Calculated properties

We ran DFT (LDA) on Mn substituting for Ni at the (111) twin boundary in MnP-type NiSi (0.88 solute atoms per nm²) and found that its magnetic moment of the Mn solute is 1.60 μB.